Relaxed structures from a DFT study of Pd on Zn's site in Zn4SeS3 (P-43m)

They can include metastable forms and reference structures, such as a clean host or a free molecule. Learned potentials proposed many of the starting structures, and made any amorphous part.

A periodic cell (PdS18Se6Zn23, atomic moments summing to 1.6 μB), relaxed in r2SCAN with forces of up to 0.14 eV/Å left:
48
Lattice="-5.4591 -5.4591 5.4591 -5.4591 5.4591 5.4591 -5.4591 0 -10.9182" pbc="T T T"
Zn -6.838 -1.376 -9.518
Zn -6.953 1.367 -6.778
S -8.052 -2.73 -5.597
Se -10.908 -0.047 -5.453
Se -5.449 0 -5.458
Se -10.891 -5.406 -5.432
S -8.227 2.744 -5.421
Zn -6.836 -1.427 -4.08
Zn -9.51 1.364 -4.057
Pd -9.498 -3.804 -4.025
S -10.877 2.737 -2.766
S -8.189 -0.051 -2.737
S -2.721 -0.012 -2.727
S -5.473 2.722 -2.733
S -11.07 -2.722 -2.588
Zn -12.244 1.366 -1.486
Zn -6.858 -4.061 -1.4
Zn -14.982 -1.372 -1.381
Zn -9.534 -1.428 -1.384
Zn -4.054 -1.408 -1.397
Zn -6.872 1.377 -1.407
Zn -9.507 4.083 -1.419
S -8.182 -2.738 0.005
Se -10.908 0 0
Se -5.458 -0.003 -0.002
S -8.187 2.732 -0.013
Zn -9.514 -4.059 1.403
Zn -12.323 -1.38 1.4
Zn -6.856 -1.403 1.399
Zn -9.509 1.397 1.399
Zn -4.067 1.406 1.401
Zn -6.851 4.049 1.395
S -5.462 -2.743 2.718
S -13.652 0.03 2.708
S -8.182 -0.006 2.733
S -2.741 -0.004 2.719
S -10.907 2.719 2.732
S -5.458 2.735 2.748
Zn -4.048 -1.426 4.035
Zn -6.86 -4.058 4.055
Zn -9.525 -1.41 4.053
Zn -6.845 1.383 4.076
S -8.197 -2.739 5.45
Se -10.916 -0.007 5.452
S -8.168 2.736 5.464
Zn -6.882 -1.421 6.868
Zn -9.516 1.402 6.85
S -8.199 -0.004 8.175

A periodic cell (PdS18Se6Zn23, charge +2), relaxed in r2SCAN with forces of up to 0.11 eV/Å left:
48
Lattice="-5.4591 -5.4591 5.4591 -5.4591 5.4591 5.4591 -5.4591 0 -10.9182" pbc="T T T"
Zn -6.845 -1.356 -9.462
S -8.206 -0.013 -8.145
Zn -6.987 1.352 -6.721
S -8.044 -2.833 -5.554
Se -10.836 -5.321 -5.363
Se -10.898 -0.055 -5.432
Se -5.465 -0.012 -5.438
S -8.234 2.764 -5.399
Pd -9.498 -3.76 -4.022
Zn -6.833 -1.447 -4.024
Zn -9.509 1.367 -4.044
S -10.858 2.763 -2.766
S -8.188 -0.055 -2.735
S -2.696 0.004 -2.695
S -11.047 -2.821 -2.598
Zn -12.191 1.352 -1.522
Zn -6.831 -3.999 -1.39
Zn -9.484 -1.455 -1.391
Zn -4.036 -1.384 -1.369
Zn -14.937 -1.347 -1.375
Zn -6.864 1.39 -1.412
Zn -9.518 4.103 -1.406
S -8.183 -2.75 0.026
Se -10.886 -0.012 -0.025
Se -5.46 0.017 0.009
S -8.171 2.767 -0.034
Zn -9.519 -4.06 1.439
Zn -12.307 -1.365 1.384
Zn -6.857 -1.383 1.406
Zn -9.475 1.409 1.385
Zn -4.086 1.407 1.445
Zn -6.847 4.067 1.407
S -10.946 -2.71 2.725
S -5.449 -2.746 2.716
S -8.172 0.016 2.739
S -13.69 0.12 2.661
S -10.867 2.727 2.74
S -5.454 2.78 2.787
Zn -6.882 -3.987 4.049
Zn -9.521 -1.388 4.042
Zn -4.078 -1.449 4.058
Zn -6.834 1.392 4.088
Se -10.921 0.01 5.445
S -8.225 -2.741 5.469
S -8.123 2.771 5.478
Zn -6.894 -1.431 6.834
Zn -9.489 1.422 6.832
S -8.17 -0.003 8.169

A periodic cell (PdS18Se6Zn23, charge +2, atomic moments summing to 1.6 μB), relaxed in r2SCAN with forces of up to 0.10 eV/Å left:
48
Lattice="-5.4591 -5.4591 5.4591 -5.4591 5.4591 5.4591 -5.4591 0 -10.9182" pbc="T T T"
Zn -6.872 -1.396 -9.455
Zn -6.921 1.342 -6.803
S -8.169 -2.743 -5.536
Se -5.456 -0.017 -5.454
S -8.193 2.733 -5.452
Se -10.873 -5.386 -5.422
Zn -9.508 1.375 -4.063
Pd -9.472 -3.989 -4.02
Zn -6.847 -1.416 -4.031
S -10.985 -2.749 -2.715
S -8.188 -0.027 -2.737
S -2.704 -0.004 -2.705
S -10.892 2.737 -2.746
S -5.466 2.723 -2.726
Zn -12.261 1.355 -1.478
Zn -6.82 -4.029 -1.365
Zn -14.915 -1.399 -1.417
Zn -9.488 -1.407 -1.388
Zn -4.063 -1.388 -1.389
Zn -6.861 1.391 -1.396
Zn -9.526 4.019 -1.36
S -8.203 -2.75 0
Se -10.92 -0.012 -0.013
Se -5.47 -0.003 0.004
S -8.175 2.727 0.008
Zn -9.519 -4.066 1.426
Zn -12.286 -1.434 1.381
Zn -6.879 -1.388 1.391
Zn -9.5 1.39 1.398
Zn -4.096 1.413 1.397
Zn -6.851 4.062 1.404
S -5.463 -2.732 2.701
S -8.184 0.005 2.732
S -2.751 0.006 2.73
S -10.904 2.72 2.726
S -13.625 -0.032 2.753
S -5.453 2.764 2.768
Zn -6.891 -3.989 4.024
Zn -9.523 -1.388 4.04
Zn -4.12 -1.383 4.013
Zn -6.86 1.401 4.06
S -8.216 -2.736 5.453
Se -10.911 -0.009 5.457
Se -5.461 -0.009 5.462
S -8.143 2.772 5.46
Zn -6.905 -1.392 6.805
Zn -9.515 1.431 6.819
S -8.192 0.009 8.159

A periodic cell (PdS18Se6Zn23, charge +4), relaxed in r2SCAN with forces of up to 0.10 eV/Å left:
48
Lattice="-5.4591 -5.4591 5.4591 -5.4591 5.4591 5.4591 -5.4591 0 -10.9182" pbc="T T T"
Zn -6.883 -1.408 -9.44
Zn -6.922 1.343 -6.794
S -8.18 -2.754 -5.455
Se -5.443 0 -5.455
Se -10.852 -5.364 -5.379
Se -10.907 -0.005 -5.445
S -8.19 2.745 -5.449
Pd -9.448 -3.992 -3.984
Zn -6.84 -1.397 -3.998
Zn -9.507 1.39 -4.046
S -10.934 -2.752 -2.748
S -8.175 -0.004 -2.722
S -2.692 0.005 -2.69
S -10.899 2.748 -2.725
S -5.452 2.725 -2.713
Zn -12.256 1.345 -1.462
Zn -6.814 -3.985 -1.381
Zn -14.911 -1.398 -1.417
Zn -9.449 -1.41 -1.389
Zn -4.043 -1.367 -1.376
Zn -6.846 1.41 -1.382
Zn -9.53 4.008 -1.345
S -8.192 -2.748 0.013
Se -10.901 -0.006 -0.005
Se -5.462 0.007 0.018
S -8.156 2.748 0.009
Zn -9.495 -4.063 1.448
Zn -12.25 -1.463 1.367
Zn -6.87 -1.382 1.408
Zn -9.471 1.41 1.41
Zn -4.096 1.433 1.427
Zn -6.847 4.087 1.415
S -5.46 -2.739 2.719
S -13.623 0.011 2.72
S -8.176 0.006 2.742
S -2.745 0.008 2.737
S -10.879 2.74 2.728
S -5.461 2.78 2.776
Zn -6.903 -3.969 4.037
Zn -9.519 -1.374 4.044
Zn -4.13 -1.378 4.013
Zn -6.869 1.421 4.056
S -8.225 -2.729 5.472
Se -10.916 0.016 5.453
S -8.14 2.771 5.467
Zn -6.923 -1.363 6.793
Zn -9.511 1.449 6.829
S -8.197 0.02 8.171

A periodic cell (PdS18Se6Zn23, charge -2), relaxed in r2SCAN:
48
Lattice="-5.4591 -5.4591 5.4591 -5.4591 5.4591 5.4591 -5.4591 0 -10.9182" pbc="T T T"
Zn -6.884 1.376 -6.867
S -8.141 -2.698 -5.597
Se -5.484 -0.042 -5.46
S -8.228 2.702 -5.48
Se -10.842 -5.376 -5.395
Zn -6.953 -1.497 -4.063
Zn -9.532 1.394 -4.077
Pd -9.027 -3.61 -3.557
S -10.934 2.698 -2.768
S -11.073 -2.702 -2.695
S -8.194 0.011 -2.738
S -2.721 -0.02 -2.744
S -5.438 2.676 -2.748
Zn -7.04 -4.011 -1.584
Zn -9.527 -1.511 -1.511
Zn -4.043 -1.42 -1.415
Zn -12.332 1.381 -1.425
Zn -6.871 1.393 -1.412
Zn -9.54 4.008 -1.397
S -8.201 -2.731 0.017
Se -10.917 -0.046 -0.04
Se -5.464 -0.021 -0.013
S -8.195 2.678 0.029
Zn -9.524 -4.109 1.361
Zn -12.32 -1.443 1.37
Zn -6.875 -1.417 1.401
Zn -9.559 1.345 1.38
Zn -4.062 1.406 1.381
Zn -6.846 4.065 1.356
S -5.491 -2.737 2.718
S -8.201 -0.015 2.732
S -2.751 -0.008 2.675
S -10.889 2.725 2.715
S -5.474 2.723 2.71
S -13.611 -0.204 2.767
Zn -4.04 -1.416 4.029
Zn -6.824 -4.129 4.104
Zn -9.568 -1.4 4.056
Zn -6.865 1.395 4.057
Zn -4.134 4.103 4.102
S -8.219 -2.73 5.421
Se -10.975 0.044 5.394
Se -5.473 -0.027 5.437
S -8.191 2.72 5.46
Zn -9.567 1.389 6.839
Zn -6.799 4.109 6.785
Zn -6.899 -1.406 6.867
S -8.247 0.001 8.16

A periodic cell (PdS18Se6Zn23, charge -1, atomic moments summing to 0.8 μB), relaxed in r2SCAN with forces of up to 0.14 eV/Å left:
48
Lattice="-5.4591 -5.4591 5.4591 -5.4591 5.4591 5.4591 -5.4591 0 -10.9182" pbc="T T T"
Zn -6.797 -1.342 -9.534
Zn -6.938 1.372 -6.781
S -8.053 -2.706 -5.621
Se -5.443 -0.017 -5.457
Se -10.883 -5.366 -5.429
Se -10.907 -0.052 -5.45
S -8.222 2.742 -5.415
Zn -6.841 -1.456 -4.089
Zn -9.505 1.365 -4.059
Pd -9.501 -3.673 -4.04
Zn -12.338 -1.435 -4.038
S -10.863 2.735 -2.769
S -8.189 -0.064 -2.735
S -2.729 -0.027 -2.742
S -5.453 2.695 -2.726
S -11.087 -2.717 -2.595
Zn -12.238 1.384 -1.47
Zn -9.554 -1.459 -1.398
Zn -4.048 -1.419 -1.397
Zn -6.869 1.358 -1.411
Zn -9.465 4.072 -1.419
Zn -14.99 -1.338 -1.348
S -8.171 -2.751 0
Se -10.902 -0.009 0.009
Se -5.451 -0.013 0.003
S -8.168 2.703 0.007
Zn -9.511 -4.074 1.39
Zn -12.328 -1.383 1.438
Zn -6.863 -1.412 1.398
Zn -9.506 1.386 1.402
Zn -4.056 1.409 1.404
Zn -6.84 4.039 1.399
S -5.476 -2.742 2.719
S -8.177 -0.011 2.746
S -2.74 0.001 2.716
S -10.902 2.701 2.746
S -13.614 -0.023 2.754
S -5.444 2.732 2.759
Zn -4.04 -1.433 4.036
Zn -6.856 -4.101 4.061
Zn -9.527 -1.419 4.06
Zn -12.322 1.34 4.052
Zn -6.831 1.381 4.087
S -8.196 -2.744 5.443
Se -10.89 -0.012 5.479
S -8.154 2.739 5.47
Zn -9.506 1.414 6.866
S -8.19 0.007 8.179

A periodic cell (PdS18Se6Zn23, charge +1, atomic moments summing to 0.8 μB), relaxed in r2SCAN with forces of up to 0.12 eV/Å left:
48
Lattice="-5.4591 -5.4591 5.4591 -5.4591 5.4591 5.4591 -5.4591 0 -10.9182" pbc="T T T"
Zn -6.832 -1.351 -9.486
Zn -7.003 1.337 -6.726
S -8.04 -2.826 -5.62
Se -10.863 -5.319 -5.407
Se -10.901 -0.071 -5.443
Se -5.479 -0.025 -5.444
S -8.236 2.763 -5.398
Pd -9.533 -3.69 -4.071
Zn -6.835 -1.475 -4.058
Zn -9.512 1.35 -4.055
S -10.853 2.759 -2.776
S -8.195 -0.082 -2.749
S -2.716 -0.004 -2.722
S -5.499 2.736 -2.735
S -11.087 -2.811 -2.591
Zn -12.181 1.325 -1.546
Zn -6.832 -4.046 -1.384
Zn -9.505 -1.475 -1.39
Zn -14.955 -1.356 -1.378
Zn -4.048 -1.395 -1.39
Zn -6.877 1.368 -1.413
Zn -9.504 4.106 -1.412
S -8.185 -2.763 0.021
Se -10.89 -0.029 -0.028
Se -5.462 0.004 0.001
S -8.181 2.745 -0.029
Zn -9.54 -4.064 1.424
Zn -6.864 -1.392 1.396
Zn -12.329 -1.349 1.408
Zn -9.487 1.39 1.381
Zn -4.09 1.41 1.419
Zn -6.85 4.054 1.395
S -5.463 -2.749 2.7
S -8.177 0.004 2.739
S -2.759 -0.016 2.746
S -13.681 0.108 2.693
S -10.881 2.705 2.735
S -5.459 2.762 2.779
Zn -6.886 -4.021 4.035
Zn -4.072 -1.458 4.035
Zn -9.537 -1.397 4.041
Zn -6.838 1.379 4.087
S -8.227 -2.746 5.445
Se -10.909 0 5.457
S -8.133 2.768 5.469
Zn -6.897 -1.453 6.837
Zn -9.494 1.415 6.832
S -8.178 -0.019 8.158

A periodic cell (PdS18Se6Zn23, charge +1, atomic moments summing to 2.4 μB), relaxed in r2SCAN with forces of up to 0.11 eV/Å left:
48
Lattice="-5.4591 -5.4591 5.4591 -5.4591 5.4591 5.4591 -5.4591 0 -10.9182" pbc="T T T"
Zn -6.886 1.374 -6.839
S -8.15 -2.692 -5.501
Se -10.918 0.007 -5.456
Se -5.452 -0.001 -5.467
S -8.186 2.733 -5.462
Zn -9.507 1.391 -4.062
Pd -9.488 -4.023 -4.038
Zn -6.834 -1.383 -4.035
S -10.954 -2.698 -2.701
S -8.182 -0.001 -2.731
S -2.721 -0.002 -2.721
S -10.91 2.734 -2.742
S -5.453 2.723 -2.728
Zn -6.834 -4.043 -1.38
Zn -9.486 -1.388 -1.386
Zn -4.063 -1.392 -1.394
Zn -12.289 1.38 -1.436
Zn -6.854 1.401 -1.397
Zn -9.533 4.027 -1.375
S -8.185 -2.736 0
Se -10.922 -0.006 -0.005
Se -5.463 0.002 0.002
S -8.182 2.725 0.005
Zn -9.509 -4.06 1.405
Zn -12.293 -1.429 1.387
Zn -6.86 -1.395 1.399
Zn -1.424 -1.42 1.418
Zn -9.512 1.394 1.403
Zn -4.071 1.403 1.398
Zn -6.856 4.06 1.402
S -5.459 -2.734 2.722
S -8.186 -0.001 2.729
S -2.732 -0.003 2.724
S -10.911 2.725 2.729
S -5.463 2.732 2.736
S -13.624 -0.031 2.757
Zn -6.876 -4.029 4.043
Zn -4.099 -1.377 4.033
Zn -9.516 -1.396 4.054
Zn -6.866 1.401 4.059
S -8.197 -2.734 5.459
Se -10.915 -0.008 5.458
S -8.189 2.733 5.457
Se -5.466 5.449 5.451
Zn -6.887 -1.377 6.826
Zn -9.523 1.403 6.851
S -8.193 0.001 8.187
Zn -9.497 -1.419 9.498

A periodic cell (PdS18Se6Zn23, charge +3, atomic moments summing to 0.8 μB), relaxed in r2SCAN:
48
Lattice="-5.4591 -5.4591 5.4591 -5.4591 5.4591 5.4591 -5.4591 0 -10.9182" pbc="T T T"
Zn -6.881 -1.402 -9.444
S -8.205 -0.004 -8.163
Zn -6.945 1.346 -6.775
S -8.117 -2.773 -5.493
Se -10.866 -5.367 -5.385
Se -10.907 -0.022 -5.433
Se -5.454 -0.002 -5.448
S -8.197 2.75 -5.433
Zn -9.504 1.382 -4.054
Pd -9.477 -3.94 -4.005
Zn -6.812 -1.406 -3.998
S -10.984 -2.763 -2.683
S -8.182 -0.027 -2.734
S -2.692 0.011 -2.695
S -10.887 2.745 -2.741
Zn -12.241 1.345 -1.482
Zn -6.803 -3.981 -1.373
Zn -14.925 -1.391 -1.4
Zn -9.459 -1.411 -1.376
Zn -4.042 -1.364 -1.369
Zn -6.853 1.399 -1.397
Zn -9.536 4.05 -1.372
S -8.188 -2.747 0.019
Se -10.898 -0.008 -0.017
Se -5.465 0.016 0.017
S -8.165 2.759 -0.018
Zn -9.508 -4.055 1.446
Zn -12.264 -1.422 1.371
Zn -6.864 -1.38 1.409
Zn -9.472 1.405 1.386
Zn -4.09 1.415 1.432
Zn -6.847 4.076 1.408
S -10.925 -2.719 2.74
S -5.451 -2.737 2.719
S -13.63 0.037 2.712
S -8.177 0.014 2.736
S -10.86 2.733 2.734
S -5.457 2.776 2.777
Zn -6.901 -3.964 4.037
Zn -9.512 -1.377 4.045
Zn -4.115 -1.395 4.04
Zn -6.852 1.403 4.067
Se -10.919 0.012 5.446
S -8.224 -2.731 5.475
S -8.138 2.769 5.468
Zn -6.919 -1.38 6.812
Zn -9.507 1.435 6.828
S -8.197 0.01 8.177

A periodic cell (PdS18Se6Zn23, charge -1, atomic moments summing to 0.8 μB), relaxed in r2SCAN with forces of up to 0.16 eV/Å left:
48
Lattice="-5.4591 -5.4591 5.4591 -5.4591 5.4591 5.4591 -5.4591 0 -10.9182" pbc="T T T"
Zn -6.919 1.38 -6.825
Zn -9.541 4.081 -6.828
S -8.132 -2.725 -5.616
Se -5.481 -0.044 -5.472
Se -10.91 -5.41 -5.445
S -8.235 2.708 -5.435
Zn -6.901 -1.471 -4.111
Zn -9.545 1.349 -4.08
Zn -4.079 1.349 -4.094
Pd -9.481 -3.883 -4.011
S -2.743 -0.039 -2.751
S -10.901 2.713 -2.774
S -11.082 -2.724 -2.662
S -8.217 -0.059 -2.747
S -5.461 2.665 -2.743
Zn -12.291 1.383 -1.458
Zn -9.587 -1.461 -1.43
Zn -4.082 -1.427 -1.42
Zn -6.888 1.351 -1.422
Zn -9.504 4.029 -1.408
S -8.214 -2.772 -0.03
Se -10.94 -0.031 -0.011
Se -5.477 -0.025 -0.008
S -8.2 2.668 0.014
Zn -12.333 -1.429 1.416
Zn -6.899 -1.432 1.365
Zn -1.382 -1.375 1.38
Zn -9.56 1.357 1.395
Zn -4.079 1.399 1.387
Zn -6.864 4.026 1.382
S -5.507 -2.744 2.704
S -8.208 -0.031 2.72
S -2.759 -0.002 2.701
S -10.946 2.693 2.727
S -5.472 2.717 2.74
S -13.613 -0.109 2.769
Zn -9.552 -1.433 4.04
Zn -4.062 -1.431 4.02
Zn -12.351 1.321 4.034
Zn -6.875 -4.099 4.056
Zn -6.873 1.369 4.058
S -8.22 -2.747 5.432
Se -5.484 -0.054 5.437
S -8.193 2.724 5.446
Se -10.911 -0.022 5.467
Zn -6.898 -1.428 6.866
Zn -9.532 1.406 6.86
S -8.22 -0.005 8.171

A periodic cell (PdS18Se6Zn23, charge -2), relaxed in r2SCAN with forces of up to 0.13 eV/Å left:
48
Lattice="-5.4591 -5.4591 5.4591 -5.4591 5.4591 5.4591 -5.4591 0 -10.9182" pbc="T T T"
Zn -9.468 -1.396 -6.865
Zn -6.866 1.409 -6.854
S -8.128 -2.676 -5.545
Se -10.908 -0.011 -5.451
Se -5.442 0.004 -5.452
S -8.217 2.72 -5.454
Se -10.823 -5.354 -5.358
Zn -6.897 -1.44 -4.078
Zn -12.244 4.12 -4.115
Zn -12.345 -1.381 -4.019
Zn -9.514 1.408 -4.044
Pd -9.076 -3.669 -3.546
S -11.05 -2.665 -2.666
S -5.425 -2.7 -2.723
S -8.165 0.019 -2.721
S -2.695 0 -2.719
S -10.918 2.72 -2.74
S -5.417 2.703 -2.724
Zn -7.038 -3.976 -1.561
Zn -9.513 -1.472 -1.479
Zn -4.03 -1.395 -1.394
Zn -12.318 1.414 -1.39
Zn -6.852 1.411 -1.397
Zn -9.518 4.028 -1.381
Zn -15.03 -1.328 -1.333
S -8.185 -2.695 0.045
Se -10.895 -0.007 -0.001
Se -5.446 0.005 0.011
S -8.177 2.695 0.047
Zn -9.491 -4.078 1.399
Zn -12.299 -1.428 1.387
Zn -6.855 -1.389 1.431
Zn -9.534 1.381 1.422
Zn -4.041 1.43 1.408
Zn -6.83 4.081 1.375
S -5.467 -2.714 2.745
S -2.722 0.018 2.699
S -5.452 2.751 2.734
S -13.573 -0.193 2.8
S -8.181 0.01 2.764
Zn -6.797 -4.11 4.131
Zn -9.547 -1.38 4.09
Zn -6.83 1.412 4.081
S -8.196 -2.712 5.449
Se -10.956 0.07 5.421
S -8.171 2.738 5.469
Zn -9.543 1.414 6.858
S -8.227 0.035 8.188

A periodic cell (PdS36Se12Zn47, atomic moments summing to 1.6 μB), relaxed in r2SCAN:
96
Lattice="5.4591 10.9182 5.4591 5.4591 5.4591 -10.9182 -5.4591 10.9182 -5.4591" pbc="T T T"
Pd 1.416 18.023 -14.955
S 0.004 13.656 -13.643
Zn 1.406 15.002 -12.33
S 2.74 13.651 -10.945
Se 0.004 16.374 -10.909
S 2.722 19.102 -10.923
Zn 1.419 12.322 -9.551
Zn 4.032 9.5 -9.504
Zn -1.408 14.974 -9.532
Zn 4.06 14.969 -9.533
Zn 1.407 17.774 -9.509
Zn 4.053 20.436 -9.533
Zn 6.865 23.243 -9.51
S 2.715 10.925 -8.192
S 5.459 13.634 -8.201
S 0.039 13.662 -8.239
S 2.74 16.37 -8.193
S 5.451 19.104 -8.198
S 2.735 21.838 -8.19
S 5.312 8.188 -8.057
Zn 1.387 9.514 -6.866
Zn -1.312 12.281 -6.943
Zn 4.054 12.312 -6.862
Zn 1.399 14.983 -6.865
Zn 6.85 14.968 -6.869
Zn 4.063 17.769 -6.864
Zn 1.392 20.437 -6.87
Zn 6.848 20.427 -6.872
Zn 4.063 23.242 -6.865
Zn 3.973 6.823 -6.771
Zn 6.828 9.496 -6.85
Zn 9.535 17.776 -6.84
S -2.598 13.639 -5.598
S -2.729 8.192 -5.459
Se 0.009 10.912 -5.454
S 2.723 13.647 -5.464
S 8.203 13.664 -5.456
Se 0.009 16.391 -5.457
Se 5.46 16.371 -5.46
S 2.727 19.104 -5.472
S 8.177 19.1 -5.462
Se 5.464 21.837 -5.469
S 2.68 8.201 -5.417
Se 5.459 10.933 -5.449
Se -5.41 10.96 -5.409
Zn -1.416 9.534 -4.06
Zn 4.054 9.525 -4.058
Zn 1.409 12.314 -4.052
Zn 6.869 12.328 -4.051
Zn -1.39 14.954 -4.088
Zn 4.048 14.976 -4.068
Zn 6.859 17.767 -4.052
Zn 4.058 20.427 -4.082
Zn 1.365 6.861 -4.039
Zn 9.535 15.003 -4.048
Zn 1.408 17.787 -4.048
S -2.76 10.946 -2.767
S 2.724 5.465 -2.742
S -0.03 8.191 -2.719
S 5.455 8.188 -2.735
S 2.725 10.912 -2.718
S -0.002 13.643 -2.736
S 5.445 13.645 -2.73
S -2.736 16.342 -2.735
S 2.728 16.377 -2.726
S 8.172 16.365 -2.715
S 0.001 19.123 -2.715
S 5.453 19.104 -2.739
S 2.743 21.824 -2.745
Zn 1.417 4.036 -1.424
Zn -1.397 6.829 -1.395
Zn 4.056 6.852 -1.405
Zn 1.384 9.509 -1.4
Zn -1.418 12.315 -1.42
Zn 4.054 12.311 -1.395
Zn 1.386 14.978 -1.405
Zn 6.837 14.968 -1.4
Zn -1.412 17.766 -1.411
Zn 4.053 17.78 -1.4
Zn 1.41 20.463 -1.384
Se 0.001 5.412 0
S 2.715 8.174 -0.001
Se -0.005 10.925 -0.005
Se 5.458 10.913 0.002
S 2.72 13.645 -0.007
S 8.179 13.644 -0.006
Se 0.001 16.385 0.002
Se 5.447 16.377 0.006
Zn 1.393 6.822 1.394
Zn 4.048 9.508 1.39
Zn 1.408 12.316 1.409
Zn 6.866 12.308 1.402
Zn 4.046 14.968 1.391
S 2.742 10.917 2.742
S 5.456 13.641 2.72
S 2.726 16.368 2.727

A periodic cell (PdS36Se12Zn47, charge +2, atomic moments summing to 1.6 μB), relaxed in r2SCAN:
96
Lattice="5.4591 10.9182 5.4591 5.4591 5.4591 -10.9182 -5.4591 10.9182 -5.4591" pbc="T T T"
Zn 1.372 14.939 -12.297
S 2.733 13.642 -10.924
Se 0.004 16.378 -10.919
S 2.729 19.096 -10.921
Zn 4.031 9.525 -9.542
Zn 1.398 12.302 -9.529
Zn -1.411 14.964 -9.533
Zn 4.06 14.976 -9.521
Zn 1.407 17.771 -9.507
Zn 4.059 20.429 -9.525
S 5.432 8.212 -8.157
S 2.725 10.917 -8.187
S 5.459 13.648 -8.197
S 0 13.65 -8.202
S 2.727 16.369 -8.189
S 5.454 19.097 -8.201
S 2.729 21.83 -8.196
S 5.463 24.556 -8.196
Zn 1.388 9.505 -6.875
Zn -1.378 12.286 -6.903
Zn 4.062 12.321 -6.867
Zn 1.397 14.972 -6.863
Zn 6.847 14.978 -6.865
Zn 4.053 17.773 -6.866
Zn 1.392 20.428 -6.87
Zn 6.842 20.425 -6.875
Zn 4.052 23.22 -6.867
Zn 4.024 6.825 -6.837
Zn 6.887 9.532 -6.839
S 2.72 8.188 -5.465
Se 0 10.921 -5.463
Se 5.46 10.924 -5.46
S 2.725 13.642 -5.467
S -2.693 13.675 -5.495
S 8.199 13.664 -5.463
Se 0.001 16.385 -5.464
Se 5.449 16.377 -5.463
S 2.716 19.098 -5.466
S 8.182 19.102 -5.465
Se 5.458 21.833 -5.464
Se -5.435 10.938 -5.441
Zn 1.389 6.838 -4.071
Zn -1.379 9.481 -4.093
Zn 4.057 9.51 -4.069
Zn 1.413 12.314 -4.057
Zn 6.876 12.319 -4.057
Zn 4.053 14.97 -4.071
Zn 6.843 17.77 -4.068
Zn 4.049 20.424 -4.081
Pd -4.022 12.387 -4.031
Zn -1.375 14.993 -4.036
Zn 9.512 14.96 -4.035
Zn 1.405 17.778 -4.046
S 2.734 5.458 -2.74
S -0.007 8.178 -2.735
S 5.456 8.183 -2.739
S -2.725 10.894 -2.728
S 2.73 10.909 -2.739
S 0 13.637 -2.732
S 5.455 13.638 -2.747
S -2.717 16.386 -2.722
S 2.728 16.372 -2.735
S 8.184 16.376 -2.739
S -0.002 19.123 -2.725
S 5.448 19.108 -2.74
S 2.721 21.836 -2.745
Zn 1.377 4.067 -1.435
Zn -1.407 6.838 -1.407
Zn 4.053 6.864 -1.405
Zn 1.392 9.511 -1.415
Zn -1.381 12.322 -1.383
Zn 4.053 12.313 -1.414
Zn 1.398 14.971 -1.406
Zn 6.842 14.963 -1.416
Zn -1.38 17.782 -1.384
Zn 4.058 17.764 -1.415
Zn 1.426 20.42 -1.416
Se 0.006 5.457 0.003
S 2.722 8.19 -0.007
Se 0.004 10.91 -0.003
Se 5.457 10.917 -0.017
S 2.722 13.64 -0.011
S 8.187 13.649 -0.019
Se 0.005 16.367 0
Se 5.455 16.37 -0.01
S 2.724 19.096 -0.004
Zn 1.409 6.861 1.405
Zn 4.054 9.517 1.382
Zn 1.408 12.314 1.402
Zn 6.853 12.313 1.369
Zn 4.047 14.965 1.38
Zn 1.404 17.75 1.399
S 2.737 10.91 2.733
S 5.458 13.641 2.717
S 2.732 16.362 2.728
Zn 4.045 12.331 4.04

A periodic cell (PdS36Se12Zn47, charge -2), relaxed in r2SCAN:
96
Lattice="5.4591 10.9182 5.4591 5.4591 5.4591 -10.9182 -5.4591 10.9182 -5.4591" pbc="T T T"
Pd 1.917 18.246 -14.452
Zn 1.404 14.934 -12.315
S 2.733 13.609 -10.896
Se -0.003 16.377 -10.947
S 2.722 19.119 -10.885
Zn 4.065 14.996 -9.565
Zn 4.035 9.509 -9.512
Zn 1.402 12.312 -9.509
Zn -1.393 14.991 -9.536
Zn 1.388 17.768 -9.532
Zn 4.05 20.443 -9.526
S 2.703 10.93 -8.182
S 0.011 13.657 -8.226
S 5.447 13.656 -8.203
S 2.72 16.369 -8.196
S 5.457 19.109 -8.201
S 2.711 21.844 -8.196
S 5.433 24.559 -8.2
S 5.32 8.233 -8.144
Zn 6.886 9.412 -6.976
Zn 4.033 6.876 -6.869
Zn 1.384 9.531 -6.854
Zn -1.411 12.337 -6.884
Zn 4.073 12.293 -6.86
Zn 1.37 14.982 -6.859
Zn 6.854 14.976 -6.877
Zn 4.047 17.775 -6.883
Zn 1.383 20.434 -6.874
Zn 6.853 20.433 -6.87
Zn 4.044 23.241 -6.878
S -2.687 13.691 -5.593
Se -0.027 10.918 -5.466
Se 5.493 10.897 -5.486
S 2.727 13.642 -5.476
S 8.189 13.674 -5.454
Se 5.455 16.387 -5.466
S 2.722 19.106 -5.476
S 8.177 19.105 -5.484
Se 5.45 21.84 -5.47
S 2.692 8.197 -5.447
Se -0.024 16.357 -5.429
Se -5.344 11.04 -5.346
Zn 1.408 6.853 -4.057
Zn -1.398 9.48 -4.061
Zn 4.061 9.524 -4.092
Zn 1.386 12.309 -4.074
Zn 6.842 12.322 -4.094
Zn 4.046 14.975 -4.078
Zn 9.585 15.055 -4.131
Zn 1.367 17.781 -4.078
Zn 6.878 17.782 -4.057
Zn 4.046 20.436 -4.072
Zn -1.51 14.874 -4.036
S 2.737 5.471 -2.758
S 2.723 16.384 -2.75
S -2.725 5.463 -2.727
S 0.021 8.152 -2.729
S 5.444 8.184 -2.734
S -2.686 10.734 -2.686
S 2.723 10.911 -2.741
S 5.443 13.647 -2.739
S 0.033 13.659 -2.738
S 8.177 16.362 -2.734
S 0.006 19.133 -2.732
S 5.455 19.108 -2.741
S 2.727 21.823 -2.744
Zn -1.571 12.381 -1.571
Zn 1.409 4.05 -1.424
Zn 4.06 6.834 -1.389
Zn -1.376 6.851 -1.379
Zn 1.355 9.537 -1.397
Zn 4.037 12.316 -1.415
Zn 1.393 14.983 -1.412
Zn 6.848 14.977 -1.415
Zn -1.395 17.813 -1.397
Zn 4.042 17.782 -1.418
Zn 1.329 20.517 -1.338
Se -0.05 10.981 -0.051
Se 0.007 5.437 0.006
S 2.716 8.196 -0.015
Se 5.454 10.928 -0.006
S 8.179 13.65 -0.007
S 2.719 13.651 -0.004
Se 0.005 16.391 0.004
Se 5.45 16.381 -0.012
S 2.719 19.101 -0.03
Zn 1.404 6.851 1.403
Zn 4.043 9.517 1.392
Zn 1.383 12.286 1.381
Zn 6.862 12.323 1.417
Zn 4.052 14.973 1.392
Zn 1.41 17.799 1.407
S 2.746 5.498 2.742
S 2.73 10.923 2.729
S 5.437 13.645 2.717
Zn 4.123 12.249 4.122
